compound & symmetry & system & theory & remark & highest Γ-point phonon frequency [1/cm] \\
\hline
orthorhombic InAl3P3As & Pmm2, no. 25 & (001) biaxial strain, ε = +1.5% & GGA-PBEsol & without LO-TO splitting & 426 \\
tetragonal HfTiMnRu & P4mm, no. 99 & - & PET-OMat-S (machine-learned potential) & without LO-TO splitting & 299 \\
trigonal Hf2Ta3VC6 & P-3m1, no. 164 & - & SevenNet-l3i5 (machine-learned potential) & without LO-TO splitting & 710 \\
tetragonal TiZrCrRu & P4mm, no. 99 & - & GGA-PBEsol & without LO-TO splitting & 290 \\